1. Si3C in P-4m2, C and Si on each other's sites, charge: 0: r²SCAN formation energy of a pair of neighbouring anti-site defects -1.43 eV
2. MgSiO3 in Pbca, Mg_Si, 8c site at fractional coordinates (0.2, 0.03, 0.84), growth optimized for forming this defect: r2SCAN with HSE06 band edges defect formation energy at mid-gap 2.10 eV
3. high-temperature LaBO3, Be_B, Δμ at the growth limit of lowest defect ΔH_f: r2SCAN with HSE06 band edges defect formation energy ΔH_D,q (q = +1, E_F = E_V) 1.50 eV, defect formation energy ΔH_D,q (q = 0, E_F = E_V) 1.86 eV, defect formation energy ΔH_D,q (q = -1, E_F = E_V) 2.88 eV
4. Zr3CoC in Cmcm, migration of the C vacancy, path: the easiest: r2SCAN on a learned potential's paths E_mig 2.47 eV